Relaxed structures from a DFT study of CHCCHCHCHC adsorbed on Ni/Si-terminated NiSi(010) (axes b < a < c)

They can include metastable forms and reference structures, such as a clean host or a free molecule. Learned potentials proposed many of the starting structures, and made any amorphous part.

A slab (C6H4Ni40Si40), relaxed in rev-vdW-DF2 with the first 32 atoms held:
90
Lattice="11.2008 0 0 -5.6004 10.3126 0 0 0 25" pbc="T T F"
Ni 1.742 0.04 6
Ni 7.342 0.04 6
Si -0.473 0.931 6
Si 5.128 0.931 6
Ni 1.058 2.618 6
Ni 6.659 2.618 6
Si 3.273 3.509 6
Si 8.873 3.509 6
Ni 1.742 5.196 6
Ni 7.343 5.196 6
Si -0.473 6.087 6
Si 5.128 6.087 6
Ni 1.058 7.774 6
Ni 6.659 7.774 6
Si -2.328 8.666 6
Si 3.273 8.666 6
Si 2.328 1.647 7.682
Si 7.928 1.647 7.682
Ni -1.058 2.538 7.682
Ni 4.542 2.538 7.682
Si 0.473 4.225 7.682
Si 6.073 4.225 7.682
Ni -1.742 5.117 7.682
Ni 3.858 5.117 7.682
Si -3.273 6.803 7.682
Si 2.328 6.803 7.682
Ni -1.058 7.695 7.682
Ni 4.542 7.695 7.682
Si 0.473 9.382 7.682
Si 6.073 9.382 7.682
Ni -1.742 10.273 7.682
Ni 3.858 10.273 7.682
Si 5.167 0.952 9.325
Si 8.842 3.471 9.34
Si -0.418 6.091 9.297
Ni 1.078 7.797 9.336
Si -2.392 8.659 9.287
Ni 1.713 0.056 9.371
Ni 7.366 0.066 9.351
Si -0.502 0.931 9.377
Ni 1.057 2.63 9.353
Ni 6.66 2.638 9.362
Si 3.304 3.536 9.377
Ni 1.771 5.213 9.401
Ni 7.331 5.195 9.357
Si 5.114 6.094 9.382
Ni 6.632 7.791 9.381
Si 3.288 8.69 9.365
Ni -1.753 5.112 10.894
Ni -1.081 7.689 10.894
Ni -1.726 10.242 10.884
Si 2.377 1.686 10.982
Ni -1.096 2.505 11.041
Ni 4.578 2.517 11.011
Si 0.415 4.198 10.996
Si -3.226 6.819 11
Si 0.443 9.394 10.961
Si 7.856 1.637 11.134
Si 6.131 4.196 11.102
Ni 3.911 5.158 11.12
Si 2.294 6.857 11.092
Ni 4.512 7.734 11.083
Si 6.067 9.392 11.075
Ni 3.824 10.286 11.132
Ni 1.096 2.668 12.527
Ni 1.682 5.224 12.519
Ni 1.933 0.085 12.557
Si 8.857 3.549 12.648
Ni 7.437 5.295 12.592
Si -0.459 5.931 12.618
Ni 6.769 7.842 12.567
Ni 7.187 0.021 12.7
Si -0.263 0.887 12.654
Si 3.207 3.596 12.715
Si 5.287 6.145 12.672
Ni 0.823 7.845 12.671
Si 3.089 8.629 12.709
Ni 6.739 2.675 12.806
Si -2.275 8.558 12.761
Si 4.151 0.814 12.95
C 4.496 2.531 13.525
C -0.681 8.655 13.861
C -0.209 10.04 13.852
C 5.545 2.783 14.457
C 6.396 0.36 14.645
C 6.49 1.782 14.846
H -0.637 8.095 14.806
H 5.618 3.758 14.95
H 1.428 10.057 15.298
H 7.268 2.103 15.543

A slab (C6H4Ni40Si40), relaxed in rev-vdW-DF2 with the first 32 atoms held:
90
Lattice="11.2008 0 0 -5.6004 10.3126 0 0 0 25" pbc="T T F"
Ni 1.742 0.04 6
Ni 7.342 0.04 6
Si -0.473 0.931 6
Si 5.128 0.931 6
Ni 1.058 2.618 6
Ni 6.659 2.618 6
Si 3.273 3.509 6
Si 8.873 3.509 6
Ni 1.742 5.196 6
Ni 7.343 5.196 6
Si -0.473 6.087 6
Si 5.128 6.087 6
Ni 1.058 7.774 6
Ni 6.659 7.774 6
Si -2.328 8.666 6
Si 3.273 8.666 6
Si 2.328 1.647 7.682
Si 7.928 1.647 7.682
Ni -1.058 2.538 7.682
Ni 4.542 2.538 7.682
Si 0.473 4.225 7.682
Si 6.073 4.225 7.682
Ni -1.742 5.117 7.682
Ni 3.858 5.117 7.682
Si -3.273 6.803 7.682
Si 2.328 6.803 7.682
Ni -1.058 7.695 7.682
Ni 4.542 7.695 7.682
Si 0.473 9.382 7.682
Si 6.073 9.382 7.682
Ni -1.742 10.273 7.682
Ni 3.858 10.273 7.682
Ni 6.655 2.621 9.348
Si 3.266 3.509 9.348
Si 8.853 3.523 9.345
Si 5.148 6.047 9.338
Ni 6.657 7.782 9.338
Si -2.351 8.668 9.34
Si 3.247 8.697 9.31
Ni 1.75 0.055 9.351
Ni 7.34 0.055 9.371
Si -0.458 0.931 9.361
Si 5.122 0.94 9.352
Ni 1.061 2.632 9.39
Ni 1.751 5.205 9.369
Ni 7.34 5.21 9.37
Si -0.47 6.108 9.35
Ni 1.062 7.794 9.381
Ni 4.557 7.705 10.834
Si 7.944 1.638 11.044
Ni 4.523 2.522 11.026
Ni -1.088 2.553 11.014
Si 0.416 4.249 11.014
Si 6.049 4.213 11.029
Ni -1.757 5.157 11.011
Si 2.418 6.813 11.018
Ni -1.114 7.708 11.029
Si 0.434 9.381 11.03
Si 6.101 9.361 11.044
Ni -1.745 10.258 11.028
Si 2.365 1.64 11.058
Ni 3.878 5.084 11.065
Si -3.338 6.835 11.084
Ni 3.905 10.266 11.051
Ni 1.068 2.687 12.517
Ni 1.724 5.246 12.502
Ni 1.11 7.809 12.498
Ni 7.381 0.027 12.553
Ni 1.728 0.096 12.6
Si 5.254 0.854 12.64
Ni 6.658 2.636 12.579
Si 8.77 3.531 12.632
Ni 7.28 5.247 12.554
Si -0.388 6.102 12.636
Si -0.395 0.963 12.652
Ni 6.57 7.792 12.736
Si -2.461 8.642 12.694
Si 3.305 8.629 12.683
Si 3.209 3.505 12.759
Si 4.95 5.94 12.845
C 4.639 7.646 13.568
C 4.274 3.668 14.311
C 4.946 4.867 14.385
C 5.459 7.87 14.699
H 4.268 2.942 15.136
H 5.522 8.877 15.13
C 5.677 5.46 15.474
C 5.976 6.808 15.543
H 5.968 4.828 16.322
H 6.556 7.144 16.407

A slab (C6H4Ni40Si40), relaxed in rev-vdW-DF2 with the first 32 atoms held:
90
Lattice="11.2008 0 0 -5.6004 10.3126 0 0 0 25" pbc="T T F"
Ni 1.742 0.04 6
Ni 7.342 0.04 6
Si -0.473 0.931 6
Si 5.128 0.931 6
Ni 1.058 2.618 6
Ni 6.659 2.618 6
Si 3.273 3.509 6
Si 8.873 3.509 6
Ni 1.742 5.196 6
Ni 7.343 5.196 6
Si -0.473 6.087 6
Si 5.128 6.087 6
Ni 1.058 7.774 6
Ni 6.659 7.774 6
Si -2.328 8.666 6
Si 3.273 8.666 6
Si 2.328 1.647 7.682
Si 7.928 1.647 7.682
Ni -1.058 2.538 7.682
Ni 4.542 2.538 7.682
Si 0.473 4.225 7.682
Si 6.073 4.225 7.682
Ni -1.742 5.117 7.682
Ni 3.858 5.117 7.682
Si -3.273 6.803 7.682
Si 2.328 6.803 7.682
Ni -1.058 7.695 7.682
Ni 4.542 7.695 7.682
Si 0.473 9.382 7.682
Si 6.073 9.382 7.682
Ni -1.742 10.273 7.682
Ni 3.858 10.273 7.682
Ni 1.765 0.058 9.345
Si -0.444 0.976 9.326
Si 8.835 3.485 9.315
Ni 7.332 5.199 9.335
Si -0.429 6.105 9.305
Si 5.152 6.069 9.349
Si 3.238 8.669 9.319
Ni 7.322 0.051 9.363
Si 5.118 0.951 9.368
Ni 1.083 2.645 9.373
Ni 6.633 2.639 9.389
Si 3.321 3.492 9.406
Ni 1.76 5.186 9.388
Ni 1.053 7.792 9.364
Ni 6.665 7.787 9.366
Si -2.325 8.669 9.352
Ni -1.756 5.11 10.844
Ni 3.86 10.296 10.923
Si 2.372 1.637 11.042
Si 7.933 1.659 11.008
Ni -1.123 2.569 11.044
Si 0.399 4.239 11.032
Si -3.254 6.796 11.022
Si 2.379 6.801 11.018
Ni -1.077 7.667 11.031
Ni 4.533 7.695 10.953
Si 6.009 9.415 10.964
Ni -1.711 10.267 11.045
Si 6.119 4.225 11.119
Ni 3.904 5.098 11.051
Si 0.445 9.372 11.056
Ni 4.558 2.514 11.194
Ni 1.643 0.089 12.507
Ni 7.422 0.069 12.509
Ni 1.01 2.627 12.514
Ni 1.72 5.233 12.51
Ni 1.098 7.78 12.55
Ni 6.626 7.866 12.469
Ni 6.757 2.628 12.628
Si -0.441 6.045 12.649
Si 5.213 6.128 12.641
Si 3.25 8.638 12.639
Si -2.436 8.694 12.623
Si -0.488 0.899 12.65
Si 3.123 3.492 12.69
Ni 7.379 5.319 12.686
Si 5.239 0.819 12.805
Si 8.883 3.544 12.765
C -1.826 5.186 13.63
C -1.573 8.947 14.278
C -0.874 10.139 14.335
C -2.577 5.691 14.706
H 7.938 4.975 15.18
H 5.182 0.119 15.296
C -1.811 8.11 15.427
C -2.347 6.848 15.554
H -1.617 8.607 16.387
H -2.63 6.613 16.588
